Crystal & Symmetry & System & Theory & Result \\
\hline
CdGa$_2$N$_8$P$_2$Zn$_3$ & P1 & - & vdW-DF-cx & calculated E$_g$ (direct) 1.804 eV \\
AlNi$_4$Zn$_3$ & I4/mmm & P = 5 GPa & SevenNet-0 (machine-learned potential) & atomic volume 12 Å³/atom \\